Calculations on the surface reaction NH2_ads → NH_ads + H_ads on HfN(100), Hf/N termination with optB88-vdW//rev-vdW-DF2 (remark: not checked against measurements; the program warned about an electronic state) yield a reaction energy (each species adsorbed separately) of 0.47 eV.
With scalar-relativistic LDA, we obtain for an isolated Ca⁰–Ti⁰ atom pair (lowest electronic state found, relative to the separate atoms) (remark: not checked against measurements) an interaction energy (0.5 Å apart) of 894.7 eV, an interaction energy (0.6 Å apart) of 528.3 eV, an interaction energy (0.7 Å apart) of 312.5 eV, an interaction energy (0.8 Å apart) of 183.5 eV, an interaction energy (0.9 Å apart) of 114.8 eV and an interaction energy (1 Å apart) of 75.69 eV.
With ωB97X-D3(BJ), we obtain for the reactant complex of the gas-phase reaction MoOF4 + cyclo[NHSiH2NHSiH2] → Mo(cyclo[NSiH2NHSiH2])(OH)F4 (singlet; second reactant: a molecular model of a silazane ring of two Si; surface modeled: silicon nitride) a H-N distance (bond that the reaction breaks) of 1.02 Å, a H-N Mayer bond order (bond that the reaction breaks) of 0.91, a Mo-N distance (bond that the reaction forms) of 2.21 Å, a Mo-N Mayer bond order (bond that the reaction forms) of 0.55, a H-O distance (bond that the reaction forms) of 2.46 Å and a H-O Mayer bond order (bond that the reaction forms) of 0.00.
With ωB97M-V/C-PCM//B3LYP-D4, we obtain for the aqueous cleavage of the Ga-O bond of Ga(OH)2(H2O)-OGa(OH)2(H2O) (a cluster model of Ga2O3) by HF2⁻ (3 further explicit waters, etchant at 1 mol/L, a path on which the metal first binds the new group) (remark: this method missed its lab check; in ωB97M-V/SMD it lies below a neighboring minimum, so is no barrier from that side; includes the metal's uptake of water; the metal may hold too few waters; forms with a further bridge, which can be much lower, were left out) a Gibbs energy of the first transition state relative to the separated reactants (Ga-F forms and H transfer, 25 °C) of -5.4 kJ/mol, a Gibbs energy of the second transition state relative to the separated reactants (Ga-F forms and H transfer, 25 °C) of -27.5 kJ/mol and a Gibbs energy of the third transition state relative to the separated reactants (Ga-O breaks, 25 °C) of -38.4 kJ/mol.
With ωB97M-V//r2SCAN+rVV10, we obtain for Mo(CO)6 adsorbed on dried a-SiO2 with strained, exposed Si sites and 1.4 free OH/nm² (1.45 nm² cell) (remark: not checked against measurements; one patch of a glass that a learned potential made; the slab has a lower form) a molecular adsorption energy (negative if bound) of -0.71 eV.
With r2SCAN+rVV10, we obtain for a single H2 molecule on suspended graphene with a one-ring hexavacancy whose 6 edge carbons are substituted by nitrogen (at the transition state for passing through) (remark: the molecule can also react with the sheet; within the noise) a harmonic wavenumber of the guest with the sheet held still (5th highest mode, negative if imaginary) of -95 cm-1.
Calculations on an O atom (neighbours Ga at 1.83 Å (which has 3 O), In at 2.06 Å (6 O), In at 2.13 Å (5 O); 2.73 Å from the defect) at an O vacancy holding two H (charge 0; as two H on metals; the missing O was bonded to 1 In, 1 Ga and 1 Zn; nearest metals Ga at 2.0 Å, Zn at 2.2 Å, In at 2.2 Å, Ga at 3.0 Å and Zn at 3.7 Å) in amorphous InGaZnO4 of low density (4.75 g/cm³) with HSE06 ΔSCF on r2SCAN geometries (remark: not checked against measurements; a learned potential made the glass) yield a core-level O 1s binding-energy shift (relative to its element's mean in the defect-free film) of -0.39 eV.
Calculations on a Ga atom (with a share of the trapped electrons; neighbours O at 1.80, 1.86 and 1.96 Å; nearest metal Ga at 2.47 Å; 1.45 Å from the defect) at an O vacancy (charge 0; the missing O was bonded to 3 Ga; nearest metals Ga at 1.4 Å, Ga at 1.7 Å, Ga at 2.1 Å, Ga at 3.5 Å and Ga at 3.5 Å) in amorphous InGaZnO_x (In/Ga/Zn molar ratio 1/3/2) with HSE06 on r2SCAN geometries (remark: such values missed their lab check; a learned potential made the glass) yield a quadrupole coupling C_Q of ⁷¹Ga of 21.2 MHz and a field-gradient asymmetry η of 0.58.
Calculations on interstitial H in YAl3N4 (Cm) (an ordered alloy) with HSE06 (remark: a lower state may be missing) yield a highest stable charge of 1 e and a lowest stable charge of -1 e.
With transition-state theory on r2SCAN+rVV10, we obtain for the reaction PH2* → PH* + H* (decomposition of an adsorbed fragment; the group's H moves to a surface Si atom that is two bonds from its site, and its P atom bonds to a surface Si atom that is two bonds from its site) at the two atoms of one dimer (Si-PH2 and Si-H) on otherwise clean Si(001)-2×1 (2.36 nm² cell) (remark: this method missed its lab check on barriers; a bare dimer is flat rather than buckled in some state; a spin crossing wasn't calculated) a log10 of the rate constant of crossing the barrier in s⁻¹ (400 °C) of 6.3, a log10 of the rate constant of crossing the barrier in s⁻¹ (600 °C) of 7.8, a log10 of the rate constant of crossing the barrier in s⁻¹ (800 °C) of 8.7 and a log10 of the rate constant of crossing the barrier in s⁻¹ (1000 °C) of 9.4.
Calculations on SiBr3N(CH3)2 adsorbed on the Si-terminated (112) surface of tetragonal MoSi2 with rev-vdW-DF2 (remark: this method missed its lab check) yield an adsorption energy (negative if bound) of -1.03 eV and a formation energy (against CH4(g), NH3(g), SiH4(g), HBr(g) and H2(g)) of -1.98 eV.
With r2SCAN-D4/SMD//B3LYP-D4, we obtain for OH⁻-induced splitting of Ge(SiH3)(OH)2-SiH3 (SiGe model cluster) at its Ge–Si bond under aqueous conditions (3 further explicit waters, etchant at 1 mol/L, associative path) (remark: this method missed its lab check; ωB97M-V's barriers for Ge and SiGe are far above those from measured etch rates) a Gibbs energy barrier at 25 °C (largest rise from the reactants or any minimum reached first) of 71.3 kJ/mol and a log10 of the Eyring rate per bond in s⁻¹ (25 °C, 1 mol/L of etchant) of 0.3.
Calculations on an O atom (bonded to 3 Ga; 3.77 Å from the defect) at interstitial H (charge +1; as a hydroxyl; nearest metals Ga at 2.4 Å, Ga at 2.5 Å, Zn at 2.8 Å, Zn at 2.9 Å and Zn at 3.3 Å) in amorphous GaZnO_x (Ga/Zn = 2/1) with HSE06 on r2SCAN geometries (remark: such values missed their lab check; a learned potential made the glass; includes a lasting rearrangement of the glass) yield a quadrupole coupling C_Q of ¹⁷O of 6.42 MHz.
With RPBE on rescaled r2SCAN geometries, we obtain for N trapped at a vacancy of Ir in IrAl (#221) (N next to 4 Al and 1 Ir, including the vacancy's formation, N taken from NH3 with release of H2, removed Ir referred to the pure element) (remark: not checked against measurements; the real crystal is probably full of vacancies, unlike this ideal one) a solution energy (without zero-point energy) of 2.58 eV and a solution energy (with zero-point energy from r2SCAN) of 2.18 eV.
With r2SCAN+rVV10, we obtain for ZrO2 + 3.12 at.% Ca (cation basis), orthorhombic Pbca, antipolar, with 1.56% of O sites empty to balance the dopant charge (clamped to the polar phase's (111) plane at +2% biaxial strain, in its own lowest orientation, one quasi-random Zr31CaO63 cell) a volume per cation site of 34.75 Å³ and a mean in-plane stress (positive if tensile) of 7.6 GPa.
With HSE06 ΔSCF on r2SCAN+rVV10 geometries, we obtain for a Cl atom (bonded to Al) of intact adsorbed AlCl3 on bare AlN(10-10) (coverage 1.08 per nm²) (remark: not checked against measurements; at best metastable, as a reacted form is lower) a core-level Cl 2p3/2 binding-energy shift (relative to Cl bonded to Al in gaseous AlCl3) of -1.83 eV.
With transition-state theory on HSE06-D3(BJ)//r2SCAN+rVV10, we obtain for the reaction C3H8Cl2NSi* + H* → C3H9Cl2NSi at a full inhibitor layer of trichloro(propyl)silane (bound by Si(nPr)Cl3 + H* → SiC3H7Cl2* + HCl; 2.6 per nm²) on a-Si3N4 slab terminated by NH2 (4.3 nm⁻²) and NH (4.3 nm⁻²) (1.16 nm² cell) (remark: r2SCAN+rVV10 missed its lab check on layers' densities and losses; its edge-sharing tetrahedra may be unusually reactive; one patch of a glass that a learned potential made; the slab has a lower form) a Arrhenius activation energy of the forward reaction (250 °C) of 2.74 eV and a log10 of the rate constant of the forward reaction in s⁻¹ (250 °C) of -13.0.
Calculations on the reaction Pt(acac)2(g) + SiH3N(CH3)2(g) → PtSi(s) + 2 CH3C(O)CHCCH2(g) + CH3NCH2(g) + H2(g) + 2 H2O(g) (acac: acetylacetonate) with optB88-vdW//rev-vdW-DF2 (remark: this method missed its lab check, putting depositions too far uphill) yield an electronic reaction energy of 2.50 eV, a reaction free energy with each gas at 1 bar (200 °C) of -0.97 eV, a reaction free energy with each gas at 1 bar (300 °C) of -1.63 eV and a reaction free energy with each gas at 1 bar (400 °C) of -2.29 eV.
Calculations on amorphous TaN with one Ta atom replaced by Ge (mean over sites) with r2SCAN (remark: not checked against measurements; a learned potential made the glass; some hops don't start from their lowest state; the glass settled further at some sites; some hops differ from the host atom's; sites were chosen for an easy hop of the host's atom) yield a binding energy to a neighbouring Ta vacancy (positive if they attract) of -0.11 eV.
With r2SCAN, we obtain for an O atom (bonded to 4 Zn; 3.23 Å from the defect) at an O vacancy holding one H (charge -1; as H on metal; the missing O was bonded to 1 In, 2 Ga and 1 Zn; nearest metals Ga at 1.3 Å, In at 1.7 Å, Zn at 2.7 Å, Ga at 3.1 Å and Zn at 3.3 Å) in amorphous InGaZnO_x (In/Ga/Zn molar ratio 2/1/3) (remark: such values missed their lab check; a learned potential made the glass; metals trap two of the electrons, and in HSE06 such forms are almost never as stable as charge +1) a quadrupole coupling C_Q of ¹⁷O of 2.52 MHz and a field-gradient asymmetry η of 0.51.
With scalar-relativistic r2SCAN, we obtain for an isolated pair of neutral Si and La atoms (lowest electronic state found, classical scattering by the repulsive part of the potential, by centre-of-mass energy) (remark: not checked against measurements) a momentum-transfer cross section (at 100 eV) of 4.54 Å², a momentum-transfer cross section (at 300 eV) of 2.60 Å², a momentum-transfer cross section (at 1000 eV) of 1.27 Å² and a momentum-transfer cross section (at 3000 eV) of 0.607 Å².
Calculations on an isolated Mn⁰–Tc⁰ atom pair (lowest electronic state found, head-on collision, by centre-of-mass energy) with scalar-relativistic ωB97M-V (remark: not checked against measurements) yield a distance of closest approach (at 1000 eV) of 0.596 Å and a distance of closest approach (at 3000 eV) of 0.4146 Å.
Calculations on the 12-formula-unit anatase TiO2 cell containing 2 Gd_Ti and 1 oxygen vacancy (V_O) (lowest arrangement found, stress-free, space group P1, the ideal anatase cell's axes a ≤ b) with PBEsol (remark: the same calculation in r2SCAN+rVV10 missed its lab check; the anatase cell is partly reconstructed; the cell is polar, so this may be a frozen ferroelectric's response) yield a soft-mode frequency along a of 187 cm-1, a soft-mode frequency along b of 123 cm-1, a soft-mode frequency along c of 296 cm-1, a soft-mode share of the ionic permittivity along a of 0.07, a soft-mode share of the ionic permittivity along b of 0.12 and a soft-mode share of the ionic permittivity along c of 0.10.
Calculations on an O atom (bonded to 3 In and 1 Zn; 3.21 Å from the defect) at interstitial H (charge -1; as a hydroxyl; nearest metals In at 2.4 Å, In at 2.5 Å, In at 2.8 Å, In at 2.9 Å and In at 2.9 Å) in amorphous In-Ga-Zn oxide (In:Ga:Zn = 4:1:1) with LAK on r2SCAN geometries (remark: such values missed their lab check; a learned potential made the glass; it may ionize in a larger cell; metals trap two of the electrons, and in HSE06 such forms are almost never as stable as charge +1; includes a lasting rearrangement of the glass) yield a quadrupole coupling C_Q of ¹⁷O of 1.55 MHz.